Calculated properties

r²SCAN+SOC run on tetragonal Pd-Au-Al compound Pd2AuAl in P4/mmm finished: formation energy per atom = -0.64 eV atom⁻¹
HSE06 hybrid DFT run on hexagonal Nb4InC2S in P-6m2 (remark: doubtful: it includes the strain energy of another functional's geometry) finished: formation energy per atom = -0.78 eV atom⁻¹
r2SCAN meta-GGA run on cubic Mn-Fe compound MnFe3 in Pm-3m finished: formation energy per atom = 0.13 eV atom⁻¹
r2SCAN meta-GGA run on PbCd3Te4 in Cm finished: formation energy per atom = -0.47 eV atom⁻¹